Simulation summary

(Ca, Zr)-codoped w-AlN with Ca on 16.7% and Zr on 16.7% of cation sites, (0001) film, ε$_{xx}$ = ε$_{yy}$ = +1%, single SQS cell (Al$_{32}$Ca$_8$Zr$_8$N$_{48}$), single ferroelectric domain by PBEsol (remark: not checked against measurements) -> piezoelectric coefficient e$_{33}$ 2.17 C/m2, piezoelectric coefficient e$_{31}$ -0.67 C/m2, piezoelectric coefficient e$_{15}$ -0.27 C/m2, effective thin-film piezoelectric coefficient e$_{31}$,f -1.99 C/m2
gas-phase dissociative electron attachment e⁻ + Pt(MeCp)Me → PtMe + MeCp⁻ by ωB97M-V//ωB97X-D3(BJ) (remark: not checked against measurements; a ground state's spin is unsure) -> 0 K thermochemical limit for the reaction 0.69 eV
Hf$_{0.5}$Zr$_{0.5}$O$_2$ (polar orthorhombic Pca2₁) doped with Dy on 6.25% of the cation sublattice and charge-balanced by vacancies on 1.56% of O sites, relaxed lattice parameters and positions (zero stress), one Hf$_{15}$Zr$_{15}$Dy$_2$O$_{63}$ SQS, no configurational averaging by r2SCAN+rVV10 -> cell volume per cation 33.88 Å³, mean polar off-site displacement of the anion sublattice from fluorite 0.273 Å
In-Ga-Zn oxide (amorphous, 2:1:1 metal atomic ratio), Ga atom (bonded to 5 O; 3.66 Å from the defect) at an O vacancy (charge 0; the missing O was bonded to 1 In, 1 Ga and 2 Zn; nearest metals In at 1.5 Å, Ga at 1.8 Å, Zn at 1.8 Å, Zn at 2.8 Å and Ga at 3.7 Å) by HSE06 on r2SCAN geometries (remark: such values missed their lab check; a learned potential made the glass) -> ⁷¹Ga quadrupolar coupling constant C_Q 6.4 MHz
neutral K atom interacting with a neutral As atom in vacuum, lowest-energy spin-unrestricted solution found by scalar-relativistic r2SCAN -> expectation value of S² at a separation of 1.8 Å 0.00, expectation value of S² at a separation of 2 Å 0.00, expectation value of S² at a separation of 2.2 Å 2.01, expectation value of S² at a separation of 2.4 Å 2.01, expectation value of S² at a separation of 2.6 Å 2.01
hexagonal Os (osmium) in P6$_3$/mmc, interstitial O atom, preferred site, O with 4 Os nearest neighbors, H$_2$O as O source and H$_2$ as by-product by r2SCAN+rVV10 on rescaled r2SCAN geometries (remark: the same calculation in r2SCAN missed its lab check on heats of solution) -> energy of solution ΔE$_{sol}$ (ZPE not included) 4.97 eV, energy of solution corrected for zero-point vibrations using r2SCAN frequencies 4.80 eV
non-crystalline InGaZnO$_4$, Zn atom (bonded to 4 O; 2.33 Å from the defect) at interstitial H (charge -1; as a hydroxyl; nearest metals Zn at 2.3 Å, In at 2.4 Å, Zn at 2.4 Å, Zn at 2.5 Å and Zn at 2.8 Å) by HSE06 on r2SCAN geometries (remark: such values missed their lab check; a learned potential made the glass; it may ionize in a larger cell; metals trap two of the electrons, and in HSE06 such forms are almost never as stable as charge +1; includes a lasting rearrangement of the glass) -> ⁶⁷Zn quadrupole coupling constant (C_Q) 28.9 MHz
bare Mo(110), C atom (in C6H5CoO; bonded to O and Co, and to 3 Mo of the surface) of the adsorbed product of the step CoCp(CO)2 → Co(C5H5)(CO)* + CO*, coverage 0.89 per nm² by RPBE ΔSCF on r2SCAN+rVV10 geometries (remark: not checked against measurements; the product may have lower forms) -> C 1s core-level shift relative to C bonded to O and Co in gas-phase CoCp(CO)2, after adding the work function of the adsorbate-free surface -3.62 eV
4H-SiC in P63mc, Ta on Si's site, in its lowest form at each charge by DD-r2SCAN (remark: not checked against measurements) -> acceptor ionization energy (0/-) 3.26 eV, pressure coefficient of ε(0/-1) − E$_V$ 6 meV/GPa, pressure coefficient of E$_C$ − ε(0/-1) -3 meV/GPa
otherwise H-covered Si(110), band of the symmetric C-H stretch of CH3 bonded to Si (one mode per cell) at the reacting site after the step SiH3CH3(g) → SiH2CH3* + H* (at two bonded surface atoms (bare Si and bare Si)), 1.3 nm² cell by PBEsol (remark: not checked against measurements; the product may have lower forms; rough, from few k-points) -> sum of the two in-plane components of the infrared intensity per cell 1.3 km/mol
amorphous gallium-zinc oxide (1:2 Ga:Zn), Ga atom (bonded to 4 O; 3.72 Å from the defect) at interstitial H (charge +1; as a hydroxyl; nearest metals Zn at 2.5 Å, Zn at 2.5 Å, Zn at 2.7 Å, Zn at 2.9 Å and Zn at 3.2 Å) by r2SCAN (remark: not checked against measurements; a learned potential made the glass; includes a lasting rearrangement of the glass; without the cell's charged background, about 0.2 eV higher per unit of positive charge; with the core hole its sign may differ) -> ΔE$_B$(Ga 1s, initial state) with respect to the pristine-film Ga average 0.14 eV, defect-induced initial-state shift in the Ga 1s binding energy of the same atom -0.12 eV
amorphous In-Ga-Zn oxide (In:Ga:Zn = 1:2:1), O atom (neighbours Ga at 1.85 Å (which has 3 O), Ga at 1.85 Å (4 O), Zn at 2.00 Å (4 O); 2.86 Å from the defect) at an O vacancy (charge +1; the missing O was bonded to 1 In, 2 Ga and 1 Zn; nearest metals Ga at 1.8 Å, Zn at 2.3 Å, Ga at 2.4 Å, In at 2.5 Å and Ga at 3.6 Å) by HSE06 on r2SCAN geometries (remark: a learned potential made the glass; this form is never the stable one in HSE06) -> s-orbital spin population in the atom's PAW sphere 0.006 electrons, n$_p$↑ − n$_p$↓ within the atomic PAW sphere 0.062 electrons
antipolar orthorhombic (Pbca) ZrO2 with Ga on 3.12% of the cation sites, Sc on 3.12% of the cation sites and compensating vacancies on 1.56% of the O sites, stress-free, one quasi-random Zr30GaScO63 cell by HSE06 on r2SCAN+rVV10 geometries (remark: not checked against measurements) -> highest occupied energy level vs. that of the polar Pca2_1 polymorph, aligned on the anions -0.12 eV, CBM relative to the polar Pca21 phase's CBM, anion-aligned 0.05 eV
cubic RuAl (ruthenium monoaluminide) in Pm$\bar{3}$m, (210) slab, unreconstructed stepped surface with (110) terraces, edge termination favoured by PBEsol at midpoint chemical potentials, minimum coordination number 8 (on Al), Al-enriched by 0.5 atoms per period vs. bulk and terraces by PBEsol (remark: not checked against measurements) -> surface energy per unit area (chemical potentials midway between the pure elements' limits) 2.18 J/m2
Zn/Rh(111) adlayer system with atomic Zn, surface cell area 1.01 nm² by r2SCAN+rVV10//rev-vdW-DF2 (remark: not checked against measurements; lies above a mixture of thinner and denser layers in rev-vdW-DF2; the slab's lower magnetic state isn't used) -> ΔE$_{ads}$ per adsorbate (mean, 4.0 nm^-2, negative = exothermic) -2.30 eV, ΔE$_{ads}$ per adsorbate (mean, 6.0 nm^-2, negative = exothermic) -2.36 eV, ΔE$_{ads}$ per adsorbate (mean, 7.9 nm^-2, negative = exothermic) -2.39 eV, ΔE$_{ads}$ per adsorbate (mean, 9.9 nm^-2, negative = exothermic) -2.44 eV, ΔE$_{ads}$ per adsorbate (mean, 11.9 nm^-2, negative = exothermic) -2.47 eV, ΔE$_{ads}$ per adsorbate (mean, 13.9 nm^-2, negative = exothermic) -2.52 eV
In-Ga-Zn oxide (amorphous, 3:1:2 metal atomic ratio), O atom (bonded to 3 In and 1 Zn; 3.89 Å from the defect) at interstitial H (charge +1; as a hydroxyl; nearest metals Zn at 2.3 Å, Zn at 2.4 Å, In at 2.6 Å, In at 2.6 Å and In at 2.8 Å) by HSE06 on r2SCAN geometries (remark: such values missed their lab check; a learned potential made the glass) -> C_Q (e²qQ/h) of ¹⁷O -2.26 MHz